Simulation summary

Q: What does MACE-MPA-0+D3(BJ) (machine-learned potential) give for MgCdZnO3 (P3m1, no. 156)?
A: The lowest zone-center optical phonon frequency (negative if imaginary) is 50.02 cm⁻¹.